Crystal & Space group & Case & Functional & Remark & Ionization energy [eV] \\
\hline
ErSeI & #59 & nanosheet, 1-layer & HSE06+D3(BJ) & not the ground state & 6.86 \\